TiV2Mo (space group F-43m, no. 216) | HSE06 | theoretical band-gap energy: 0.0 eV
BaYIn2 (space group P4/mmm) | HSE06 | theoretical band-gap energy: 0.0 eV
Ca2Mg4Zn (space group R-3m, no. 166), (0001) surface plane, 7.4 Å film | HSEsol | theoretical band-gap energy: 0.0 eV
BSiGeAs (space group P-4, no. 81) | HSE06 | theoretical band-gap energy: 0.6 eV